Simulation summary

We ran r²SCAN+rVV10 on the reaction Si-C + H2O → Si-OH + H-C of one molecule with one Si-C bond in amorphous SiOCN network in which 11% of the atoms are hydrogen (simulation cell Si40O40N18C10H14) (at one 1.88 Å bond picked as typical, with the attacked Si bonded to 2 O, 1 N and 1 C, and the leaving C to 2 H and 2 Si at angles of 106°, 106° and 129° to the bond, with the molecule beside it, before it reacts) (remark: the glass is a bond-switching model) and found that its distance between the attacked Si and the leaving C is 1.88 Å, its Si–O_mol distance at the attacked Si is 5.12 Å, its d(O_molecule–H_transferred) is 0.97 Å and its interatomic distance between the departing C and the migrating H is 5.49 Å.
We ran r²SCAN+rVV10 on the reaction Si-C + HF → Si-F + H-C of one molecule with one Si-C bond in a-SiOC (9 at.% C, H-free, Si42C10O64 supercell) (at one 1.98 Å bond picked for a low product, with the attacked Si bonded to 3 O and 1 C, and the leaving C to 4 Si at angles of 108°, 108° and 120° to the bond, in the product) (remark: the glass is a bond-switching model) and found that its distance between the attacked Si and the leaving C is 3.95 Å, its Si–F_mol distance at the attacked Si is 1.60 Å, its d(F_molecule–H_transferred) is 3.86 Å and its interatomic distance between the departing C and the migrating H is 1.10 Å.
We ran r²SCAN+rVV10 on the reaction Si-CH3 + HBr → Si-Br + CH4 of one molecule with one Si-CH3 bond in organosilicate glass (SiCOH) with two methyl groups to three Si (modelled as Si27C18O45H54) (at one 1.85 Å bond picked for a low product, with the attacked Si bonded to 3 O and 1 C, and the leaving C to 3 H and 1 Si at angles of 111°, 111° and 111° to the bond, with the molecule beside it, before it reacts) (remark: the glass is a bond-switching model) and found that its distance between the attacked Si and the leaving C is 1.84 Å, its Si–Br_mol distance at the attacked Si is 4.01 Å, its d(Br_molecule–H_transferred) is 1.44 Å and its interatomic distance between the departing C and the migrating H is 2.85 Å.
When the reaction Si-CH3 + HCl → Si-Cl + CH4 of one molecule with one Si-CH3 bond in hydrogenated amorphous silicon carbonitride (SiCN:H) with 39% H (modelled as Si36N22C28H54) (at one 1.86 Å bond picked as typical, with the attacked Si bonded to 2 N and 2 C, and the leaving C to 3 H and 1 Si at angles of 110°, 110° and 113° to the bond, with the molecule beside it, before it reacts) is calculated with r²SCAN+rVV10 (remark: the glass is a bond-switching model), the distance between the attacked Si and the leaving C is 1.86 Å, the Si–Cl_mol distance at the attacked Si is 4.54 Å, the d(Cl_molecule–H_transferred) is 1.30 Å and the interatomic distance between the departing C and the migrating H is 3.07 Å.
We ran r²SCAN+rVV10 on the reaction Si-C + HF → Si-F + H-C of one molecule with one Si-C bond in hydrogenated amorphous silicon carbide (SiC:H) with 42% H (modelled as Si40C44H60) (at one 1.9 Å bond picked for a low transition state, with the attacked Si bonded to 4 C, and the leaving C to 4 Si at angles of 84°, 104° and 136° to the bond, with the molecule beside it, before it reacts) (remark: the glass is a bond-switching model) and found that its distance between the attacked Si and the leaving C is 1.90 Å, its Si–F_mol distance at the attacked Si is 3.37 Å, its d(F_molecule–H_transferred) is 0.96 Å and its interatomic distance between the departing C and the migrating H is 4.33 Å.
We ran r²SCAN+rVV10 on the reaction Si-C + H2O → Si-OH + H-C of one molecule with one Si-C bond in organosilicate glass (SiCOH) with 25% of its bridges as Si-CH2-Si (Si32C16O48H32 model) (product geometry after breaking one typical 1.86 Å bond that joined the target Si (neighbors: 3 O, 1 C) to the leaving C (neighbors: 2 H, 2 Si, angles to this bond 106°, 109° and 117°)) (remark: the glass is a bond-switching model) and found that its distance between the attacked Si and the leaving C is 3.26 Å, its Si–O_mol distance at the attacked Si is 1.63 Å, its d(O_molecule–H_transferred) is 2.36 Å and its interatomic distance between the departing C and the migrating H is 1.09 Å.